Computed values

r2SCAN+U gives Ca8Zn3CoSi8O28 (P-4) a formation energy relative to the convex hull of 9 meV/atom and a crystal density of 3.40 g/cm^3. r²SCAN predicts that La2VRh3As4 (P-4m2) has a shortest Rh–As bond length of 2.45 Å, a shortest V–As bond length of 2.55 Å and a shortest La–As bond length of 3.23 Å. r²SCAN predicts that La3Ga8 (Immm) has a volume per atom of 22 Å³ per atom. r2SCAN+U predicts that BaMn3(P2O7)2 (P21/c) has a number of 5p electrons per barium atom in filled states of 6.0, an occupied Ba 5p band center relative to the valence band maximum of -11.40 eV, a number of 3d electrons per manganese atom in filled states of 5.2, an occupied Mn 3d band center relative to the valence band maximum of -2.13 eV, a number of 3p electrons per phosphorus atom in filled states of 1.1 and an occupied P 3p band center relative to the valence band maximum of -6.50 eV. r²SCAN predicts that V6PtGa (Amm2) has a NN V–V separation of 2.51 Å, a shortest V–Ga bond length of 2.56 Å and a shortest V–Pt bond length of 2.60 Å. r²SCAN gives Sc4Ge2O (I4/mmm) an elastic stiffness constant C11 of 217 GPa, an elastic stiffness constant C12 of 52.7 GPa, an elastic stiffness constant C13 of 56.3 GPa, an elastic stiffness constant C33 of 168 GPa, an elastic stiffness constant C44 of 47.9 GPa and an elastic stiffness constant C66 of 71.0 GPa. r2SCAN+rVV10 gives TlLuS2 (P63/mmc) a V_zz at the Tl nucleus of -9.15 ×10²¹ V/m², a thallium electric field gradient (EFG) asymmetry parameter of 0.00, a V_zz at the Lu nucleus of 2.81 ×10²¹ V/m², a lutetium electric field gradient (EFG) asymmetry parameter of 0.00, an unsigned quadrupole coupling constant (QCC) of Lu of 237 MHz and a Lu NQR frequency ν_NQR (highest line) of 50.8 MHz. r²SCAN gives Ca(SCN)2 (C2/c) a compression modulus of 33 GPa.